Simulation summary

| Crystal | Theory | Bulk modulus [GPa] |
|---|---|---|
| inverse perovskite CInSc₃ | RPBE | 92 |